{"compound": "WTe2", "space_group": "Pmn21", "method": "PW91", "density of states within about 0.4 eV of the Fermi level [states/eV per atom]": 0.285}
{"compound": "C15 Fe₂Hf", "system": "Zr_Hf defect, 12.5% Zr", "method": "DFT-LDA", "density of states within about 0.4 eV of the Fermi level [states/eV per atom]": 0.960, "spin polarisation near the Fermi level [%]": -10.08, "net spin moment of the cell [μB]": 24.53, "largest spin moment on one atom [μB]": 1.724}
{"compound": "rhombohedral Al₆Ag", "space_group": "R3̄", "method": "DFT (PBEsol)", "density of states within about 0.4 eV of the Fermi level [states/eV per atom]": 0.378}
{"compound": "BaCu3Ga4", "space_group": "P4/mmm", "method": "DFT (PBEsol)", "density of states within about 0.4 eV of the Fermi level [states/eV per atom]": 0.431}
{"compound": "orthorhombic NiPtCoFe", "space_group": "Pmmm", "system": "Pd_Ni defect, 25% Pd", "method": "DFT-LDA", "density of states within about 0.4 eV of the Fermi level [states/eV per atom]": 0.898, "spin polarisation near the Fermi level [%]": -40.34, "net spin moment of the cell [μB]": 21.75, "largest spin moment on one atom [μB]": 2.883}
{"compound": "Ni7Si4", "space_group": "P-6m2", "method": "rSCAN", "remark": "doubtful: the average over energy may be far from the value at the Fermi level itself, and can even change the other way", "density of states within about 0.4 eV of the Fermi level [states/eV per atom]": 0.461}
{"compound": "triclinic VTaTeSe₇", "space_group": "P1", "method": "DFT (PBE)", "density of states within about 0.4 eV of the Fermi level [states/eV per atom]": 0.317, "spin polarisation near the Fermi level [%]": 5.08, "largest spin moment on one atom [μB]": 0.454, "energy of mixing from TaVTe8 and TaVSe8 in the P422 structure [meV/atom]": 0.283}
{"compound": "hexagonal Sn₃Pt₂", "space_group": "P6₃/mmc", "system": "Bi_Sn defect (6-fold site), 5.56% Bi", "method": "DFT (PBEsol)", "density of states within about 0.4 eV of the Fermi level [states/eV per atom]": 0.329}